Simulation summary

Q: What does DFT (LDA) give for AsScTeY (space group R3m, no. 160)?
A: The average DOS within approximately ±0.2 eV of the Fermi level is 0.557 states/eV per atom and the Fermi velocity averaged over the Fermi surface is 3.433 10⁵ m/s.

Task: estimate the SevenNet-0 (machine-learned potential) result for Al2BaO7Sb2 (space group R32, no. 155).
Answer: formation energy from the elements -2.40 eV atom⁻¹

Task: estimate the DFT-r2SCAN result for a thin (10-10)-oriented layer of InTi3 (thickness: approx. 10 Å) (remark: doubtful: the cells may differ in a second way, such as a distortion that only some of them made, so their differences needn't come from the stated change).
Answer: electron work function 4.22 eV

Task: estimate the DFT-r2SCAN result for Au2Cu3Pd (space group P4/mmm, no. 123).
Answer: cell volume per atom 14.1 Å³ per atom

Task: estimate the DFT-HSE06 result for the (0 1 0) surface plane of AgLa2Mg4Pt (space group Amm2, no. 38) (6.6 Å thin film).
Answer: calculated bandgap energy 0.00 eV

Q: What does MACE-MPA-0 (machine-learned potential) give for rhenium replacing niobium in NbS (space group P3m1, no. 156) (1 of 18 replaced) (remark: doubtful)?
A: The substitutional energy is 2.47 eV.

Task: estimate the HISS result for the (0 1 0) surface plane of Mo2Nb3Ru (space group Cmmm, no. 65) (20.2 Å thin film) (remark: doubtful: it includes the strain energy of another functional's geometry).
Answer: specific surface energy 3.05 J/m²

Task: estimate the DFT-PBEsol result for the (0 0 1) surface plane of NiRhY4 (space group C2/c, no. 15) (10.1 Å thin film).
Answer: average DOS within approximately ±0.2 eV of the Fermi level 0.998 states/eV per atom

Task: estimate the DFT-PBEsol result for Hf2Pt2GaBi (space group I-42d).
Answer: cell volume per atom 20.7 Å³ per atom

Q: What does DFT-PBEsol give for the (100) surface of CdZn2SeTe2 (space group I-4m2) (4.3 Å film)?
A: The calculated minimum direct band gap is 1.767 eV.

Q: What does PBEsol+SOC give for Au2InZn2 (space group P4/mbm, no. 127)?
A: The average DOS within approximately ±0.2 eV of the Fermi level is 0.289 states/eV per atom.

Task: estimate the N12 result for a neutral vacancy on the francium sublattice in Cl3CuFr (space group C2/c, no. 15) (cell size N_atoms = 30).
Answer: total spin magnetic moment of the cell 5 Bohr magnetons and maximum local spin moment 0.410 Bohr magnetons

Task: estimate the DFT-PBEsol result for a thin (11-20)-oriented layer of BiSbSnZn (roughly 9 angstroms thick, using the ordered phase's crystallographic axes, outermost bismuth atoms replaced by phosphorus).
Answer: mean distance to the closest neighbouring atom 2.568 Å, thickness t measured between outermost atomic centres 6.806 Å and nearest-neighbor distance between a substituted site and the rest of the film 2.336 Å

Q: What does DFT-r2SCAN give for the (1 0 0) surface plane of Co4FeNi8 (space group C2/m, no. 12) (11.6 Å thin film)?
A: The average DOS within approximately ±0.2 eV of the Fermi level is 0.885 states/eV per atom, the spin polarisation of the electronic states near the Fermi level is -67.61 % and the maximum local spin moment is 3.045 Bohr magnetons.

Task: estimate the DFT-HSE06 result for a neutral Sn interstitial in NiGaSn (space group F-43m) (24-atom cell).
Answer: average DOS within approximately ±0.4 eV of the Fermi level 0.269 states/eV per atom

Q: What does DFT-r2SCAN give for Sb substituting for Zn (site 2 of 2) in 4H-ZnS (space group P63mc) (6.25% Sb)?
A: The total spin magnetic moment of the cell is 1.007 Bohr magnetons and the maximum local spin moment is 0.285 Bohr magnetons.

Q: What does PBEsol+D3(BJ) give for Al substituting for S (3-fold site) in Sb2AsS2 (space group C2/m) (5% Al)?
A: The average DOS within approximately ±0.4 eV of the Fermi level is 0.146 states/eV per atom.

Q: What does DFT-HSE06 give for the (0 1 0) surface plane of CaCu2Mg2 (space group Cmc21, no. 36) (9.0 Å thin film) (remark: doubtful: it includes the strain energy of another functional's geometry)?
A: The specific surface energy is 0.64 J/m².

Q: What does r2SCAN+D3(BJ) give for a neutral hydrogen interstitial defect in Al11Hf5 (space group P4mm, no. 99) (cell size N_atoms = 32)?
A: The average DOS within approximately ±0.4 eV of the Fermi level is 0.319 states/eV per atom.

Q: What does DFT-PBEsol give for Ca2Mg5Y (space group I4/mmm, no. 139)?
A: The lowest zone-centre optic mode frequency (negative when imaginary) is 77.68 1/cm.

Q: What does GW (G0W0 from r2SCAN) give for BaCrS2 (space group P4/nmm, no. 129)?
A: The calculated widest band gap in the vicinity of the Fermi level is 1.144 eV and the calculated gap between the highest occupied and lowest unoccupied levels is 1.144 eV.

Task: estimate the AM05 result for SrTaNO2 (space group Pmc21).
Answer: cell volume per atom 13.2 Å³ per atom

Task: estimate the DFT-PBEsol result for nitrogen replacing carbon (site 1 of 2) in ordered Ge0.5Si5.5C (space group R3m, no. 160) (1 of 6 replaced).
Answer: average DOS within approximately ±0.4 eV of the Fermi level 0.135 states/eV per atom

Q: What does TM give for Al2MgSSe3 (space group Cm, no. 8) (remark: doubtful)?
A: The hole conductivity effective mass (directional harmonic mean) is 0.755 m₀.

Task: estimate the r2SCAN+D3(BJ)+SOC result for RbBS2 (space group R-3c) (remark: doubtful: it includes the strain energy of another functional's geometry).
Answer: formation energy from the elements -1.08 eV atom⁻¹

Task: estimate the r2SCAN+D3(BJ) result for PtSe8SnV2 (space group C2/m, no. 12) (remark: doubtful: it includes the strain energy of another functional's geometry).
Answer: formation energy from the elements -0.55 eV atom⁻¹

Task: estimate the DFT-HSE06 result for a neutral vacancy on the indium sublattice (site 2 of 3) in AgCa2In8 (space group P4/mmm, no. 123) (cell size N_atoms = 33).
Answer: average DOS within approximately ±0.4 eV of the Fermi level 0.373 states/eV per atom

Q: What does DFT (LDA) give for the (001) surface of Sc2InN3 (space group Cmcm) (6.8 Å film) (remark: doubtful: it includes the strain energy of another functional's geometry)?
A: The specific surface energy is 1.32 J/m².

Task: estimate the PET-OMat-S (machine-learned potential) result for MgTi (space group P4/nmm, no. 129).
Answer: cell volume per atom 19.7 Å³ per atom

Task: estimate the HISS result for ruthenium replacing silicon in L12 Ni3Si (1 of 8 replaced).
Answer: average DOS within approximately ±0.4 eV of the Fermi level 0.207 states/eV per atom, spin polarisation of the electronic states near the Fermi level 33.90 %, total spin magnetic moment of the cell 11.9 Bohr magnetons and maximum local spin moment 2.400 Bohr magnetons

Q: What does DFT-r2SCAN give for the (1 0 1) surface plane of GeTe4Zn2 (space group I-42m, no. 121) (10.6 Å thin film)?
A: The specific surface energy is 0.27 J/m².

Task: estimate the HISS+SOC result for HfZrV2C3N (space group P2/m) (remark: doubtful: the cells may differ in a second way, such as a distortion that only some of them made, so their differences needn't come from the stated change).
Answer: average DOS within approximately ±0.4 eV of the Fermi level 0.281 states/eV per atom